formula  space group  functional  volume per atom [A^3/atom]
Ga₂SnTe  I-42d  PET-OMat-S (machine-learned potential)  31.4